First-principles data

r2SCAN+SOC predicts that the (110) surface of U2PtC2 [I4/mmm] (4.9 Å film) has a DOS within ~0.2 eV of E_F of 0.777 states/eV per atom, a largest local magnetic moment (spin contribution) of 1.768 μ_B and a maximum on-site orbital magnetic moment (absolute value) of 1.055 μ_B.
r2SCAN+rVV10 gives the (110) surface of ThNiSi [I41md] (5.7 Å film) a DOS within ~0.2 eV of E_F of 0.859 states/eV per atom.
r2SCAN gives a Co2CuAl3(110) slab [#123] (slab thickness = 6.0 Å) a DOS within ~0.2 eV of E_F of 0.389 states/eV per atom and a spin polarisation of the electronic states near the Fermi level of -1.36 %.
r2SCAN predicts that a MoPt3Pd3(0001) slab [#176] (slab thickness = 9.0 Å) has a DOS within ~0.2 eV of E_F of 0.841 states/eV per atom.
LDA predicts that Zr2RhAu6 [#12] has a DOS within ~0.2 eV of E_F of 0.414 states/eV per atom.
HSE06 predicts that a HfTiInN(10-10) slab [#164] (slab thickness = 8.2 Å) has a DOS within ~0.2 eV of E_F of 0.594 states/eV per atom.
WC predicts that BaGa3Al [#107] has a DOS within ~0.2 eV of E_F of 0.293 states/eV per atom.
LDA predicts that a U2Fe2Sn(100) slab [#127] (slab thickness = 10.8 Å) has a DOS within ~0.2 eV of E_F of 1.587 states/eV per atom.
PBEsol predicts that a thin film exposing the (100) face of VZnGa2 (≈9 Å thick, V → Ti substitution at the outermost V sites) has a DOS within ~0.2 eV of E_F of 0.796 states/eV per atom and a spin polarisation of the electronic states near the Fermi level of -3.79 %.
HSE06 predicts that Zr4ZnIn [#12] has a DOS within ~0.2 eV of E_F of 0.632 states/eV per atom.
vdW-DF2 gives the (100) surface of HfNb2IrO8 [Cmmm] (10.2 Å film) a DOS within ~0.2 eV of E_F of 0.411 states/eV per atom.
PBEsol gives a Ru2Ir2Co(11-20) slab [#160] (slab thickness = 8.0 Å) a DOS within ~0.2 eV of E_F of 1.330 states/eV per atom, a spin polarisation of the electronic states near the Fermi level of -7.25 % and a largest local magnetic moment (spin contribution) of 1.670 μ_B.
r2SCAN+SOC gives Ca2PdIn [P4/mmm] a DOS within ~0.2 eV of E_F of 0.443 states/eV per atom and a ⟨v_F⟩ of 6.997 10⁵ m/s.
MS0 predicts that a La2Ir2Ni(100) slab [#71] (slab thickness = 8.5 Å) has a DOS within ~0.2 eV of E_F of 0.861 states/eV per atom.
LDA predicts that the (111) surface of CuSn2 [Fm-3m] (7.4 Å film) (remark: doubtful) has a DOS within ~0.2 eV of E_F of 0.425 states/eV per atom.
HSE06 predicts that a Zr2AuZn(110) slab [#123] (slab thickness = 6.6 Å) has a DOS within ~0.2 eV of E_F of 0.774 states/eV per atom.
HSEsol gives an Y3Au2Zn(110) slab [#123] (slab thickness = 5.0 Å) a DOS within ~0.2 eV of E_F of 0.821 states/eV per atom.
WC predicts that Ti2InAl [#123] has a DOS within ~0.2 eV of E_F of 0.852 states/eV per atom and a ⟨v_F⟩ of 3.055 10⁵ m/s.
r2SCAN gives a Hf3PTe3(010) slab [#11] (slab thickness = 3.8 Å) a DOS within ~0.2 eV of E_F of 0.560 states/eV per atom.
r2SCAN predicts that Ti2TaCu6 [#191] has a DOS within ~0.2 eV of E_F of 0.469 states/eV per atom.
rMS-RPBEl gives the (101) surface of Hf2PdH2 [I4/mmm] (9.2 Å film) a DOS within ~0.2 eV of E_F of 0.631 states/eV per atom.
PBEsol predicts that a thin film exposing the (100) face of Co3Pt4Ni2 (around 8 Å in thickness, indices relative to the ordered structure's axes, outermost Pt exchanged for Al) has a DOS within ~0.2 eV of E_F of 1.156 states/eV per atom, a spin polarisation of the electronic states near the Fermi level of -54.32 % and a largest local magnetic moment (spin contribution) of 1.923 μ_B.
PBEsol predicts that MoPd2 [R-3m] has a DOS within ~0.2 eV of E_F of 1.055 states/eV per atom and a ⟨v_F⟩ of 4.201 10⁵ m/s.
PBEsol gives a NbW2(010) slab [#65] (slab thickness = 13.5 Å) a DOS within ~0.2 eV of E_F of 0.671 states/eV per atom.
HSE06 gives a ScTa4Fe5(110) slab [#123] (slab thickness = 4.3 Å) a DOS within ~0.2 eV of E_F of 0.401 states/eV per atom, a spin polarisation of the electronic states near the Fermi level of -11.82 % and a largest local magnetic moment (spin contribution) of 2.505 μ_B.
HSE03 predicts that the (10-10) surface of LaScNi2Sn2 [P-3m1] (15.3 Å film) has a DOS within ~0.2 eV of E_F of 0.498 states/eV per atom.
HSE06 gives a BaAuAl2Ge(100) slab [#107] (slab thickness = 6.6 Å) a DOS within ~0.2 eV of E_F of 0.381 states/eV per atom.
PBEsol gives the (110) surface of Ti3Co5Al2 [P4/mmm] (8.2 Å film) a DOS within ~0.2 eV of E_F of 0.600 states/eV per atom, a spin polarisation of the electronic states near the Fermi level of 5.79 % and a largest local magnetic moment (spin contribution) of 0.204 μ_B.
r2SCAN+rVV10 gives a Sr4Mg3Ag(110) slab [#123] (slab thickness = 11.4 Å) (remark: doubtful) a DOS within ~0.2 eV of E_F of 0.955 states/eV per atom.
r2SCAN gives a thin film exposing the (010) face of WSi2C3 (~14 Å thick, indexed on the ordered crystal's axes) a DOS within ~0.2 eV of E_F of 0.262 states/eV per atom.
r2SCAN+D3(BJ) predicts that an Y4Zn3Al(10-10) slab [#166] (slab thickness = 7.2 Å) has a DOS within ~0.2 eV of E_F of 0.950 states/eV per atom.
PBEsol gives a NdRh2Ge2(100) slab [#139] (slab thickness = 4.1 Å) (remark: doubtful) a DOS within ~0.2 eV of E_F of 1.490 states/eV per atom, a spin polarisation of the electronic states near the Fermi level of 63.44 % and a largest local magnetic moment (spin contribution) of 3.314 μ_B.